Compound	Space group	System	Method	Remark	Density of states within about 0.2 eV of the Fermi level [states/eV per atom]
AlB2-type BaGa2	P6/mmm	(11-20) surface, 17.5 Å film	HSE	-	0.604
VW2	I4/mmm	(001) surface, 18.5 Å film	LDA	-	0.942
Al2Cu2Zn	Pmmn	(100) surface, 4.1 Å film	HSE	doubtful	0.355
AuInSr	Pnma	(010) surface, 9.5 Å film	r²SCAN	-	0.444